crystal, system, theory, remark, indium-115 quadrupolar coupling C_Q [MHz], quadrupolar asymmetry
"amorphous multicomponent oxide with In, Ga and Zn cations in a mole ratio of 2:1:2", "In atom (with a share of the trapped electrons; neighbours O at 2.10, 2.12, 2.12 and 2.64 Å; nearest metal In at 2.88 Å; 3.46 Å from the defect) at an O vacancy holding one H (charge -1; as H on metal; the missing O was bonded to 2 In, 1 Ga and 1 Zn; nearest metals Zn at 1.9 Å, In at 2.0 Å, In at 2.5 Å, Ga at 2.6 Å and Zn at 3.2 Å)", r2SCAN meta-GGA, "such values missed their lab check, which had only other elements; a learned potential made the glass; metals trap two of the electrons, and in HSE06 such forms are almost never as stable as charge +1", 178, 0.74
amorphous In2O3, "In atom (bonded to 5 O; to 6 O without the defect; 2.71 Å from the defect) at interstitial H (charge -1; as a hydroxyl; nearest metals In at 2.6 Å, In at 2.7 Å, In at 2.8 Å, In at 2.8 Å and In at 3.1 Å)", r2SCAN meta-GGA, "such values missed their lab check, which had only other elements; a learned potential made the glass; it may ionize in a larger cell; metals trap two of the electrons, and in HSE06 such forms are almost never as stable as charge +1; includes a lasting rearrangement of the glass", 357, 0.71
amorphous InGaZnO4 (cooled at 270 K/ps), "In atom (bonded to 6 O at 2.02 to 2.30 Å), defect-free, quenched sample 3", r2SCAN meta-GGA, "such values missed their lab check, which had only other elements; a learned potential made the glass; the sign means little, as η is near 1", 288, 0.94
amorphous In-Ga-O with In:Ga = 2:1, "In atom (bonded to 6 O; 3.64 Å from the defect) at an O vacancy holding one H (charge -1; as H on metal; the missing O was bonded to 3 In and 1 Ga; nearest metals In at 1.7 Å, Ga at 2.2 Å, In at 2.2 Å, Ga at 2.5 Å and Ga at 3.5 Å)", r2SCAN meta-GGA, "such values missed their lab check, which had only other elements; a learned potential made the glass; metals trap two of the electrons, and in HSE06 such forms are almost never as stable as charge +1", -79, 0.73